Q: What does SevenNet-l3i5 (machine-learned potential) give for ordered Al0.5Ga0.5N (#156)?
A: The stiffness matrix element C44 is 91.44 GPa, the Hill-averaged Poisson ratio is 0.261, the empirical Vickers hardness estimate is 15.60 GPa, the v_L (polycrystal) is 8.297 km s⁻¹, the transverse wave speed c_T in a polycrystalline solid is 4.720 km s⁻¹ and the θ_D from the mean sound velocity is 698.9 K.

Task: estimate the MACE-MPA-0 (machine-learned potential) result for Sn2GdKO6 (#123).
Answer: stiffness matrix element C44 75.00 GPa

Task: estimate the PBE+D3(BJ) result for AlB5As6 (#187) (remark: doubtful).
Answer: stiffness matrix element C44 9.37 GPa and Hill-averaged Poisson ratio 0.240

Q: What does SevenNet-0 (machine-learned potential) give for Ta2CO (P-6m2)?
A: The stiffness matrix element C44 is 36.30 GPa, the Hill-averaged Poisson ratio is 0.395, the v_L (polycrystal) is 4.611 km s⁻¹, the transverse wave speed c_T in a polycrystalline solid is 1.924 km s⁻¹ and the θ_D from the mean sound velocity is 288.9 K.

Task: estimate the LDA result for ordered Si0.25Ge0.75 (#115).
Answer: stiffness matrix element C44 71.24 GPa, Hill-averaged Poisson ratio 0.203, empirical Vickers hardness estimate 8.898 GPa, v_L (polycrystal) 5.726 km s⁻¹, transverse wave speed c_T in a polycrystalline solid 3.497 km s⁻¹ and θ_D from the mean sound velocity 415.5 K

Task: estimate the PBE result for ordered Sn0.5Ge0.5N (#160).
Answer: stiffness matrix element C44 -1.13 GPa

Q: What does SevenNet-l3i5 (machine-learned potential) give for ordered AlAs0.5Sb0.5 (#160)?
A: The stiffness matrix element C44 is 20.91 GPa.

Task: estimate the SevenNet-0 (machine-learned potential) result for HfZr3O8 (R-3m).
Answer: stiffness matrix element C44 134.0 GPa